First-principles data

HSE06+D3 gives potassium hexaiodotellurate(IV) (K2TeI6) in R-3, #148 a CBM effective mass of 0.52 m_e.

DFT-LDA gives CsSiS3 in P-1, #2 a CBM effective mass of 0.87 m_e.

r²SCAN gives ZrBaS4 in C2/c, #15 (lattice parameters set to BaTiS4 values) (remark: doubtful) a CBM effective mass of 1.54 m_e.

r²SCAN gives CsCl-type strontium monoselenide in Pm-3m, #221 (remark: doubtful) a CBM effective mass of 0.41 m_e.

r²SCAN gives Ca3Sc3Si2TaO14 in P321 (remark: doubtful) a CBM effective mass of 4.78 m_e.

r²SCAN+rVV10 predicts that In2O3 in Cmc21 (+3% biaxial strain in the (001) plane, other dimensions held) has a CBM effective mass of 0.27 m_e. As measured, unstrained In2O3 (cubic, Ia-3) has an electron mass of 0.3 m_e.

HSE gives AuNa3S2 in R32, #155 a CBM effective mass of 0.52 m_e.

SCAN gives AlCuMg2Te4 in I-42m, #121 a CBM effective mass of 0.17 m_e.

GGA-PBEsol gives C2N2Se in Cmce, #64 a CBM effective mass of 1.30 m_e.

GGA-PBEsol predicts that Bi3AuO6 in P2/m, #10 has a CBM effective mass of 1.16 m_e.

GGA-PBEsol gives Lu2OS2 in P21/c, #14 (P = 2.5 GPa) (remark: doubtful) a CBM effective mass of 1.46 m_e.

HSE gives MgPb4SSe4 in I4/m (+1% biaxial strain in the (001) plane, other dimensions held) a CBM effective mass of 0.21 m_e.

r²SCAN gives Cs2CdZnF6 in Fm-3m a CBM effective mass of 0.43 m_e.

r²SCAN+D3(BJ) gives InKCl3 in R3, #146 a CBM effective mass of 0.66 m_e.

GGA-PBEsol gives trilead tetraoxide (Pb3O4) in Pbam, #55 a CBM effective mass of 0.57 m_e.

GGA-PBEsol gives MgNa4Si2Se6 in C2, #5 (remark: doubtful) a CBM effective mass of 0.74 m_e.